Simulation summary

| Crystal | Space group | Case | Method | Result |
|---|---|---|---|---|
| CsPb30Se30Br (02-21) | R-3, rhombohedral | - | r²SCAN | surface formation energy 0.25 J/m^2 |
| Zr2BC | R-3m, rhombohedral | - | r²SCAN | magnetization M 0.00 Bohr magnetons per atom |
| CsBa2Pu2O6F | Cmcm, orthorhombic | - | r2SCAN+rVV10 | density ρ 7.59 g/cc; formation energy ΔE_cp relative to the most competing phases 80 meV/atom; cohesive energy E_c 5.78 eV per atom |
| BaSrPdTiO6 | F-43m, cubic | neutral Vac_O center, O-rich | r²SCAN | formation energy 1.80 eV |
| Ni7Al6Si2 | R-3m, rhombohedral | - | r²SCAN | bulk elastic modulus 175 GPa |
| AlV4SiO8 | F-43m, cubic | - | r²SCAN | formation energy per atom -2.73 eV per atom |
| Cd6SnSe4S4 | P-42m, tetragonal | - | r2SCAN+rVV10 | bulk elastic modulus 46 GPa |
| MgB2C2 | Cmce | - | r²SCAN | density ρ 2.44 g/cc; formation energy ΔE_cp relative to the most competing phases -117 meV/atom; cohesive energy E_c 6.09 eV per atom |
| Nd3Si6N11 | P4bm | - | r²SCAN | shear modulus G 108 GPa; modulus of elasticity in tension 265 GPa |
| Mg13Cd4Al12 (310) | I-43m, cubic | - | GGA-PBEsol | surface formation energy 0.82 J/m^2 |
| CaPa2CO4 (10-11) | R-3m, rhombohedral | - | r²SCAN | VBM depth below vacuum 4.10 eV |
| 1T-NbS2 | - | - | r2SCAN+D4 | magnetization M 0.00 Bohr magnetons per atom |